With scalar-relativistic ωB97M-V, we obtain for a neutral Pd atom interacting with a neutral Te atom in vacuum (state: lowest found, energy reference: free atoms) (remark: not checked against measurements) an E_int at R = 0.35 Å of 9005.3 eV, an E_int at R = 0.4 Å of 6229.0 eV, an E_int at R = 0.45 Å of 4511.6 eV, an E_int at R = 0.5 Å of 3360.0 eV, an E_int at R = 0.6 Å of 1912.5 eV and an E_int at R = 0.7 Å of 1102.5 eV.
Calculations on an isolated pair of neutral Cr and Ni atoms (lowest electronic state found, relative to the separate atoms) with scalar-relativistic CCSD(T) (remark: not checked against measurements) yield an E_int at R = 1.2 Å of 22.36 eV, an E_int at R = 1.4 Å of 7.701 eV and an E_int at R = 2 Å of -0.812 eV.
Calculations on a neutral V atom interacting with a neutral Fe atom in vacuum (state: lowest found, energy reference: free atoms) with scalar-relativistic CCSD(T) (remark: not checked against measurements) yield an E_int at R = 0.6 Å of 531.0 eV, an E_int at R = 0.7 Å of 278.9 eV, an E_int at R = 0.8 Å of 154.2 eV, an E_int at R = 0.9 Å of 87.72 eV, an E_int at R = 1 Å of 49.52 eV and an E_int at R = 1.1 Å of 26.74 eV.
Calculations on an isolated pair of neutral Sb and Au atoms (lowest electronic state found, relative to the separate atoms) with scalar-relativistic r2SCAN (remark: not checked against measurements) yield an E_int at R = 0.9 Å of 520.8 eV, an E_int at R = 1 Å of 330.9 eV, an E_int at R = 1.1 Å of 213.8 eV, an E_int at R = 1.2 Å of 138.7 eV, an E_int at R = 1.3 Å of 88.99 eV and an E_int at R = 1.4 Å of 56.34 eV.